Calculations on Ti2PdAu3 [P4mm] with DFT (r2SCAN) (remark: without LO-TO splitting) yield a highest optical phonon frequency at Γ of 262 cm-1. Calculations on PbCu2O2 [I41/amd] with hybrid DFT (HSE06) yield a crystal density of 8.022 g/cc, an average distance from each atom to its closest neighbor of 1.968 Å, a length of lattice vector a of 5.539 Å, a unit-cell edge length c of 9.887 Å and an average nearest-neighbor distance around Pb (CN = 6) of 2.682 Å.